Compound, Symmetry, Method, Remark, Energy of mixing from Cs2PbCdBr6 and Cs2PbCdCl6 in the P4/mmm structure [meV/atom]
orthorhombic Cs2PbCdBr3Cl3, "Pmmm, no. 47", LDA, doubtful: it includes the strain energy of another functional's geometry, -2.002